DFT results

With r2SCAN+rVV10, we obtain for Fr2LuInI6 (Fm-3m) an energy of formation of -1.41 eV per atom. With r2SCAN, we obtain for Li₂SrNb₂O₇ (#63) an energy of formation of -2.92 eV per atom. Calculations on Sr₂CuPtO₆ (#148) with r2SCAN yield an energy of formation of -1.63 eV per atom. With r2SCAN, we obtain for Y₆GaS₅ (#12) an energy of formation of -2.04 eV per atom. Calculations on CsKNa₂I₄ (#10) with r2SCAN+rVV10 yield an energy of formation of -1.57 eV per atom. With r2SCAN, we obtain for Sc6Ge2Te3Se (C2/m) an energy of formation of -1.34 eV per atom. Calculations on Ba₂PmBiO₆ (#12) with r2SCAN yield an energy of formation of -2.61 eV per atom. Calculations on MnGa2Se4 (P-42m) with r2SCAN+rVV10 yield an energy of formation of -0.76 eV per atom. With r2SCAN+rVV10, we obtain for Re₃IBr₈ (#8) an energy of formation of -0.40 eV per atom. With r2SCAN+rVV10, we obtain for delta-CsSnI₃ an energy of formation of -1.07 eV per atom. With r2SCAN, we obtain for RaCuTe2O7 (Ama2) an energy of formation of -1.51 eV per atom. With r2SCAN, we obtain for HfCo₁₂B₆ (#166) an energy of formation of -0.18 eV per atom.